DFT results

| Formula | Symmetry | Method | Result |
|---|---|---|---|
| ordered Rb₀.₈₇₅Na₀.₁₂₅Si | Pa-3, no. 205 | r2SCAN | mean phonon frequency (Rb) 62 cm-1; mean phonon frequency (Na) 170 cm-1; mean phonon frequency (Si) 237 cm-1 |
| K₂Sn₂Si₂O₇ | P-3m1, no. 164 | r2SCAN | mean phonon frequency (K) 126 cm-1; mean phonon frequency (Sn) 144 cm-1; mean phonon frequency (Si) 584 cm-1; mean phonon frequency (O) 471 cm-1 |